TaW2 [Fmmm], uniaxial strain ε = -2% along [100] / EAM (force field) / strain energy: 6.003 meV atom⁻¹ / uniaxial stress σ (positive in tension): -5.829 GPa
Sr2HfZrO6 [P4/mmm] / HSE06@PBE / computed band gap: 5.36 eV
NbSi2C3 [I-4m2] / SCAN / N(E) within ~0.2 eV of E_F: 0.440 states/eV per atom
W2MoO9 [Cmmm], (001) in-plane biaxial strain of +3% / PBEsol / cell volume per atom: 15.9 Å^3/atom
YAgOTe [P3m1] / PBEsol / formation energy: -1.40 eV/atom
TaW3Ag [Cm], -1% uniaxial strain along [001] / EAM (force field) / cell volume per atom: 16.9 Å^3/atom
Pt6GaAs [P4/mmm] / PET-OMAD-S (machine-learned potential) / formation energy: -0.24 eV/atom
SnSiC2 [P63mc] / PBE+D3 / conduction-band effective mass: 0.35 mₑ
Cs4BiTaCl12 [R-3m], (0001) in-plane biaxial strain of -0.5% / PBE0@PBE / computed band gap: 3.03 eV
quartz (SiO2) [P3221] / LDA / computed band gap: 5.77 eV; vs expt.: band gap 9.0 eV (quartz, approximate)
Sn2HfTiO6 [Fm-3m] / r²SCAN / lattice constant a: 8.020 Å / mass per unit volume: 7.207 g cm⁻³ / mean nearest-neighbour (NN) spacing: 2.141 Å
Y2ScInN4 [P2/m], (001) in-plane biaxial strain of -0.8% / PBEsol (remark: doubtful) / mean electronic dielectric constant ε_∞: 10.16 / static refractive index n(0) averaged over directions: 3.188